Computed values

monoclinic ZrO2 [P21/c], Hf_Zr–Y_Zr pair, charge +1, spin 1, about C1 symmetry, nucleus: Y with 7 O at 2.17 to 2.37 Å, part of the defect, 2.37 Å from the atom with the most spin by r2SCAN on HSE06 geometries => ∫(ρ↑ − ρ↓) dV over the atom's Voronoi cell -0.007 electrons
aqueous [In(C3H7NO2)(OH)(H2O)4]²⁺, octahedral, singlet, ligand bound by 1 carboxyl O, protonated at amine N; ligand, in any protonation state: L-alaninate by B3LYP-D4/C-PCM with no outer waters => d(In–O_carboxyl) 2.161 Å, In–O(hydroxide) bond distance 2.048 Å, shortest In–O(water) distance 2.234 Å, longest In–O(aqua) distance 2.272 Å
MgZnO2 [Pmc21], Rh_Zn defect, chemically ordered alloy by r2SCAN (remark: the spin is unsure) => no. of unpaired electrons for defect charge +3 0.0, no. of unpaired electrons for defect charge +2 1, no. of unpaired electrons for defect charge +1 2, no. of unpaired electrons for defect charge 0 3, on-site magnetic moment of Rh in the +2 charge state, integrated over the PAW sphere 0.64 Bohr magnetons, on-site magnetic moment of Rh in the +1 charge state, integrated over the PAW sphere 1.43 Bohr magnetons
reaction Ti(N(CH3)2)4(g) + 7 AlH3(N(CH3)3)(g) → Al3Ti(s) + 4 AlH2(N(CH3)2)(g) + 7 N(CH3)3(g) + 13/2 H2(g) by optB88-vdW//rev-vdW-DF2 (remark: this method missed its lab check, putting depositions too far uphill) => ΔE_elec of reaction 3.12 eV, Gibbs free energy of reaction at 200 °C and 1 bar partial pressure of each gas -3.10 eV, Gibbs free energy of reaction at 300 °C and 1 bar partial pressure of each gas -4.28 eV, Gibbs free energy of reaction at 400 °C and 1 bar partial pressure of each gas -5.47 eV
Al3Ir [P63/mmc], free-standing 0.43 nm thick (11-20) film, 2 atomic layers, 300 K, current along [0001] by PBEsol + non-self-consistent spin-orbit coupling on rescaled r2SCAN geometries (remark: not checked against measurements) => width-normalized ballistic conductance at ΔE_F = -0.2 eV 2.74 G₀/nm, width-normalized ballistic conductance at ΔE_F = -0.1 eV 2.55 G₀/nm, width-normalized ballistic conductance at ΔE_F = +0.1 eV 3.28 G₀/nm, width-normalized ballistic conductance at ΔE_F = +0.2 eV 3.03 G₀/nm
β-Si3N4(0001) with 6.0 NH2 and 6.0 NH per nm², band of the symmetric N-H stretch of hydrogen-bonded NH2 bonded to Si (one mode per cell) at the reacting site after the step Ru(dmbd)(CO)3 → Ru(dmbd)(CO)2* + CO (dmbd = 2,3-dimethylbutadiene), 1.5 nm² cell by rev-vdW-DF2 (remark: the product may have lower forms) => average length of the stretching bonds 1.018 Å
the gas-phase ion-pair formation e⁻ + SnH3(hmds) → SnH2(hmds)⁺ + H⁻ + e⁻, hmds: bis(trimethylsilyl)amido by PBE0-D3(BJ)//ωB97X-D3(BJ) (remark: not checked against measurements) => minimum energy thermochemically required for the reaction at 0 K 8.87 eV
one In atom replacing one Sc atom 4.8 Å under the Sc-terminated (010) face of ScSi, unit-cell axes c < a < b by BEEF-vdW on rescaled rev-vdW-DF2 geometries (remark: the same calculation in rev-vdW-DF2 missed its lab check on pure metals) => substitutional incorporation energy (In source: gaseous InH3 minus 3/2 H2, Sc sink: crystalline Sc) 0.85 eV
SiH2I2 adsorbed on Ru/Si-terminated CsCl-type RuSi(110) precovered with 5.1 I per nm², cell cross-section 0.97 nm^2 by rev-vdW-DF2 => q_ads (Bader) 0.12 e, adsorbate-induced work function change -0.14 eV, wavenumber of the stiffest harmonic adsorbate mode 2189 cm-1
free-standing (01-11) La2O3 slab (hexagonal, P-3m1) comprising 6 cation layers, (2×1) cell, 3 × (O replaced by 2 F) on each face per 55 Å² cell, indexed on a 3.9 × 3.9 × 6.1 Å cell by one-shot HSE06 on r2SCAN+rVV10 orbitals and geometries (remark: not checked against measurements) => surface energy σ (mean of both faces, relative to the crystal and free HF and H2O at 0 K) -1.68 J/m^2, energy relative to the bulk hexagonal (P-3m1) phase and free HF and H2O at 0 K -478.5 meV per cation, substitution energy per O replaced with 2 F, relative to the clean slab, with HF as reactant and H2O as by-product (negative if exothermic) -2.681 eV, ionization potential change ΔI compared with the bare slab (bulk valence band top to vacuum level, both faces averaged) 1.29 eV
(001)-oriented SnF4 surface, reaction Sn* + CH3CN(g) → Sn(CH3CN)* at a top Sn atom (originally bonded to 6 F), 1.65 nm^2 surface supercell by r2SCAN+rVV10 (remark: not checked against measurements) => ΔE_rxn for the ligand-uptake step -1.05 eV
niobium interstitial in amorphous Ti42Si8N50, relaxed from the largest voids, site-averaged by RPBE on r2SCAN geometries (remark: not checked against measurements; a learned potential made the glass) => formation energy in the Nb-rich limit (bulk Nb reference) -0.08 eV
C on O's site with added H near the interface of amorphous SiO2 on amorphous InGaZnO4, 2.2 Å into the amorphous InGaZnO4 from interface 2 by HISS (remark: one site in one model; one charge is only metastable; the glass itself may hold the carrier; includes a wider rearrangement of the stack; the same calculation in HSE06 missed its lab check) => (+1/0) charge transition level above the a-InGaZnO4 VBM 3.71 eV
C-type Y2O3, Hf_Y–Hf_Y pair, Y site (6 × O, 2.25–2.33 Å), q = 0 by r2SCAN => Bader partial charge q on one oxygen atom lying 3.9 Å from the defect center -1.43 e, Bader partial charge q on one oxygen atom lying 4.2 Å from the defect center -1.43 e, Bader partial charge q on one oxygen atom lying 4.3 Å from the defect center -1.45 e, Bader partial charge q on one yttrium atom lying 5.0 Å from the defect center 2.20 e, Bader partial charge q on one yttrium atom lying 5.7 Å from the defect center 2.10 e
Sb2Te3, recoiling Te atom, tetradymite structure, bonded to 3 Sb, 140-atom cell at 0 K, at r2SCAN+rVV10's lattice, kicked along [0.68 -1 0.32 0.05], 28° from pointing at a bonded neighbour, on a line that passes 1.2 Å from the Te atom 4.1 Å ahead, one trajectory after a recoil of 18.8 eV by r2SCAN molecular dynamics => potential energy relative to the perfect crystal at 885 fs 7.21 eV
diamond-cubic Ge [Fd-3m], Al_Ge–Li_i pair, most stable geometry for each charge state by r2SCAN => relaxation volume in charge state 0 9.2 Å^3, strain derivative of the formation energy in charge state 0 under tensile biaxial strain in the (001) plane -54 meV/%, strain sensitivity of the defect formation energy under [110] uniaxial tensile stress, signed minimum over orientations (q = 0) -31 meV/%, highest slope of formation energy vs. tensile strain among defect orientations, uniaxial stress along [110], charge 0 -22 meV/%